Simulation summary

With SCAN, we obtain for ScGeBiTe4 (R3m) a hole eff. mass (directional harmonic avg.) of 0.316 m_e. Calculations on Ca₂MgPAs (Cmc2₁, No. 36) with r²SCAN yield a hole eff. mass (directional harmonic avg.) of 1.229 m_e.